Calculated properties

## Ba2MgSO6 (110) surface [Fm-3m, cubic], film 5.5 angstroms in thickness
r2SCAN results
electron affinity: 2.87 eV

## Ba2NH [P-3m1, trigonal]
PBEsol results
enthalpy of formation: -0.61 eV per atom

## BaTeS2 [P4mm, tetragonal]
r2SCAN results
electronic density of states near the Fermi level (within about 0.4 eV): 0.169 states/eV per atom

## In2Al3Sb5 [I-4m2, tetragonal]
PET-MAD-S 1.6 (machine-learned potential) results
softest optical mode frequency at q = 0 (negative if unstable): 37.66 cm⁻¹

## Ba6Pt2Au [P-31m, trigonal]
PBEsol results
bulk modulus: 14 GPa

## Co3NiSiGe [Pmn21]
r2SCAN results
unit-cell parameter a: 3.758 Å
b: 4.952 Å
lattice constant c: 7.090 Å

## GaAl6N3P4 [R3m, rhombohedral], neutral V(N) defect (next to 3 Al and 1 Ga), supercell size: 42 atoms, reference: pure elements
PBEsol results
formation energy: 3.10 eV

## Ti3C2Si [P63/mmc], S substituting for C, 1 in 16
r2SCAN results
unit-cell parameter a: 3.086 Å
lattice constant c: 17.74 Å
mean distance between the dopant and its 6 nearest neighbours: 2.283 Å
relative change in volume per atom: 1.591 %

## AgAlSTe [Cc, monoclinic]
PET-OMat-S (machine-learned potential) results
Voigt–Reuss–Hill shear modulus: 18.72 GPa
Young's modulus E in the Hill approximation: 49.88 GPa
Poisson's ratio (Hill): 0.332
aggregate compressional wave velocity VP: 3.988 km s⁻¹
speed of sound (shear waves, polycrystal): 2.000 km s⁻¹
θD^el: 225.1 K

## W3MoS6Se2 [P-6m2, hexagonal], neutral V(W) defect (next to 6 S), simulation box of 36 atoms
r²SCAN+rVV10 results
avg. 1NN radial relaxation around the defect (+ outward, − inward): 0.022 Å
maximum host-atom displacement: 0.319 Å

## Ti2TaNb3 (100) surface [P-1, triclinic], film 10.4 angstroms in thickness
HSE06 results
remark: doubtful: it includes the strain energy of another functional's geometry
E_surf: 2.46 J m⁻²

## CoPdNi2 (11-20) surface [P3m1, trigonal], film 5.1 angstroms in thickness
r2SCAN results
net magnetization: 0.99 μ_B/atom

## CaPt2 (10-10) surface [P6_3/mmc, hexagonal], film 9.3 angstroms in thickness
r2SCAN results
workfunction: 3.26 eV

## Hf2Ti3Si4 [P21/c], Al substituting for Si (next to 3 Hf, 1 Si and 5 Ti), 6.25% Al
HSE06 results
electronic density of states near the Fermi level (within about 0.4 eV): 0.465 states/eV per atom

## Zr4Pd2BiSb5 [I-42m, tetragonal]
r2SCAN results
electronic density of states near the Fermi level (within about 0.4 eV): 0.505 states/eV per atom

## CaBi (110) surface [P4/mmm, tetragonal], film 5.2 angstroms in thickness
BEEF-vdW results
workfunction: 3.99 eV

## HfTi2Te6, Bi(Ti) defect in a sheet, 1 of 8 replaced
r2SCAN results
theoretical energy gap between occupied and unoccupied states: 0.000 eV

## AcOCl (100) surface [P4/nmm, tetragonal], film 8.4 angstroms in thickness
MACE-MPA-0 (machine-learned potential) results
E_surf: 0.61 J m⁻²

## YZrGe (001) surface [I4/mmm, tetragonal], film 7.9 angstroms in thickness
HSE06 results
remark: doubtful: it includes the strain energy of another functional's geometry
E_surf: 0.87 J m⁻²

## CrTiSiN [R3m, rhombohedral]
r2SCAN results
enthalpy of formation: -0.76 eV per atom

## HfTa2Cr8Al [P3m1, trigonal], Nb(Ta) defect (next to 12 Cr, 3 Hf and 1 Ta), 1 of 6 replaced
HSE12 results
electronic density of states near the Fermi level (within about 0.4 eV): 0.399 states/eV per atom

## MoSeTe [P6_3mc, hexagonal], freestanding sheet, 2L
HSE06 results
theoretical direct band gap: 1.073 eV
reciprocal of the direction-averaged inverse hole effective mass: 0.726 m0

## KCaP [P4/nmm]
r²SCANh results
theoretical band gap: 2.61 eV

## Pt2NiAg, (11-20) film, about 8 Å thick
HSE06 results
electronic density of states near the Fermi level (within about 0.2 eV): 0.306 states/eV per atom
spin polarization near the Fermi level: -23.96 %
max. atomic spin moment ms: 1.436 μB